DFT results

At the rev-vdW-DF2 level, the reaction Cu(hfac)(cod)* → Cu(cyclo[CCH2CH2CHCHCH2CH2CH])(hfac)* + H* on Al-terminated θ-CuAl2(001) (cod: 1,5-cyclooctadiene, hfac: hexafluoroacetylacetonate) (remark: this method missed its lab check; a bond is so stretched that an adsorbate may be little more than its pieces; a lower path, on which other bonds change too, may exist; it probably has a faster way to split) shows an activation energy (E$_a$) relative to the adsorbed reactant state of 1.46 eV.

At the rev-vdW-DF2 level, an ordered monolayer of the sulfonic acid C4H10O3S (R-SO3H → RSO3* + ½ H2, R = butyl) on clean Pt(111) single-crystal surface (coverage 5 molecules nm⁻², 1 per surface cell) (remark: includes a rearrangement of the surface) shows a number of tail bonds in the gauche conformation of 0 per cell, a ⟨N$_{bonds}$⟩ (molecule–surface) of 2 per molecule and a mean bonding distance between oxygen in the molecule and platinum in the surface of 2.19 Å.

According to PBEsol on r2SCAN geometries, Ge diffusion by exchange with a vacancy in Ni$_3$Si (space group Pm$\bar{3}$m, no. 221) (starting from an Ge_Ni–V_Ni pair, whose minimum-energy arrangement puts Ge on the Si sublattice) (remark: the same calculation in r2SCAN missed its lab check; an upper bound) has an extrinsic diffusion activation energy (fixed vacancy concentration) of 0.79 eV.

According to r2SCAN, an O atom (bonded to 3 In and 1 Ga; 3.09 Å from the defect) at an O vacancy with two H 3.5 and 4.1 Å away (charge 0; as two H on metals; the missing O was bonded to 1 In and 2 Ga; the metals nearest to the vacant site are Ga at 2.0 Å, In at 2.0 Å, Ga at 2.3 Å, In at 3.0 Å and In at 3.5 Å) in amorphous In-Ga mixed oxide with a molar In-to-Ga ratio of 1:2 (remark: not checked against measurements; a learned potential made the glass; with the core hole its sign may differ) has an initial-state ΔBE(O 1s) vs. the O mean in the defect-free film of 0.20 eV and an O 1s binding energy shift in the initial-state approximation, relative to the same atom without the defect of -0.02 eV.

According to LAK on r2SCAN geometries, an In atom (bonded to 6 O; 3.89 Å from the defect) at interstitial H (charge +1; as a hydroxyl; nearest metals Zn at 2.5 Å, Zn at 2.5 Å, Zn at 2.5 Å, In at 2.7 Å and In at 2.8 Å) in amorphous In-Zn oxide (In:Zn = 1:1) (remark: such values missed their lab check, which had only other elements; a learned potential made the glass; includes a lasting rearrangement of the glass) has a C_Q (e²qQ/h) of ¹¹⁵In of -78 MHz.

At the PBEsol level, one adsorbed Nb atom on an Zr(0001) substrate (remark: the same calculation in r2SCAN+rVV10 missed its lab check on barriers) shows an E$_d$ (hopping, easiest direction) of 0.177 eV.

At the r2SCAN+rVV10 level, EtOH adsorbed on β-Si3N4(10-10) with 4.5 NH2 and 4.5 NH per nm² (undissociated, 0.76 molecules/nm²) shows a smallest H-acceptor separation among adsorbate-donated O-H···N hydrogen bonds of 1.84 Å and a largest change in O–H bond distance upon adsorption of 0.027 Å.

At the rev-vdW-DF2 on r2SCAN+rVV10 geometries level, one Br atom on free-standing single-layer 1H-MoS$_2$ with an opposite-face S divacancy of minimal separation (remark: r2SCAN+rVV10 missed the one such barrier measured; bonds of the sheet break open; new bonds form within the sheet; the atom probably desorbs more easily than it passes; partly strain, at r2SCAN+rVV10's lattice constant) shows an activation barrier for migration from the landing site through the 2D layer of 3.88 eV.